DFT results

DFT-LDA run on Ir2RuWO8 [Cmmm], neutral Ir vacancy, 24-atom cell finished: average DOS within approximately ±0.4 eV of the Fermi level = 0.381 states/eV per atom
r2SCAN meta-GGA run on Ni4LaNaSi2 [P-6m2] finished: average DOS within approximately ±0.4 eV of the Fermi level = 0.599 states/eV per atom
r²SCAN+rVV10 run on HfTiTe4 [C2/m] finished: average DOS within approximately ±0.4 eV of the Fermi level = 0.342 states/eV per atom
rev-vdW-DF2 run on NiCoTi2Si8 [Cmmm] finished: average DOS within approximately ±0.4 eV of the Fermi level = 0.384 states/eV per atom
DFT (PBE) run on TiHfCO [R3m] finished: average DOS within approximately ±0.4 eV of the Fermi level = 0.369 states/eV per atom
DFT-LDA run on rock-salt TiC [Fm-3m], Mo substituting for Ti, 1 in 16 finished: average DOS within approximately ±0.4 eV of the Fermi level = 0.233 states/eV per atom
DFT (PBEsol) run on cubic Laves phase Ni2Zr, Fe substitutional on Ni, 6.25% Fe finished: average DOS within approximately ±0.4 eV of the Fermi level = 1.026 states/eV per atom
DFT (PBEsol) run on Ge5C3 [Pmm2], P substituting for C (site 2 of 2), 16.7% P finished: average DOS within approximately ±0.4 eV of the Fermi level = 0.164 states/eV per atom